Relaxed structures from a DFT study of a free-standing 1.76 nm thick (0001) film of NbSi2 (P6222); 8 atomic layers

They can include metastable forms, forms that only their symmetry keeps from distorting, and reference structures, such as a clean host or a free molecule. Many lattices were held, and may come from another functional.

A film (8 Nb and 16 Si atoms), relaxed in PBEsol:
24
Lattice="4.8062 0 0 2.4031 4.1623 0 0 0 30.4" pbc="T T F"
Si 4.792 1.417 7.504
Si 2.418 2.745 7.504
Nb 2.403 0 7.581
Si 3.661 0.65 9.696
Si 3.549 3.512 9.696
Nb 1.202 2.081 9.751
Si 1.156 0.653 11.912
Nb 3.605 2.081 11.903
Si 6.053 3.51 11.912
Nb 2.403 0 14.107
Si 4.808 1.326 14.098
Si 2.401 2.836 14.098
Si 3.657 0.661 16.302
Nb 1.202 2.081 16.293
Si 3.553 3.501 16.302
Si 1.143 0.675 18.488
Nb 3.605 2.081 18.497
Si 6.066 3.487 18.488
Nb 2.403 0 20.649
Si 4.816 1.317 20.704
Si 2.394 2.845 20.704
Nb 1.202 2.081 22.819
Si 3.586 0.721 22.896
Si 3.623 3.441 22.896

A film (8 Nb and 16 Si atoms), relaxed in r2SCAN:
24
Lattice="4.8062 0 0 2.4031 4.1623 0 0 0 30.4" pbc="T T F"
Si 4.796 1.433 7.488
Si 2.414 2.729 7.488
Nb 2.403 0 7.559
Si 3.668 0.643 9.681
Nb 1.202 2.081 9.745
Si 3.541 3.52 9.681
Si 1.147 0.646 11.908
Nb 3.605 2.081 11.897
Si 6.062 3.516 11.908
Nb 2.403 0 14.106
Si 4.808 1.318 14.096
Si 2.402 2.845 14.096
Si 3.665 0.658 16.304
Nb 1.202 2.081 16.294
Si 3.545 3.505 16.304
Si 1.133 0.67 18.492
Nb 3.605 2.081 18.503
Si 6.077 3.492 18.492
Nb 2.403 0 20.655
Si 4.819 1.307 20.719
Si 2.39 2.855 20.719
Nb 1.202 2.081 22.841
Si 3.57 0.726 22.912
Si 3.639 3.436 22.912
